BN (#216), Fe-on-B substitution, charge 0, spin 5/2, about Td symmetry, nucleus: B with 4 N at 1.54 to 1.57 Å, 5.13 Å from the atom with the most spin, mean of 12 alike | HSE06 hybrid DFT (remark: in a test radical the isotropic part was over 25% off the all-electron value) | isotropic ¹¹B hyperfine coupling a: 0.17 MHz | axial ¹¹B hyperfine coupling b (A∥ = a + 2b): 0.18 MHz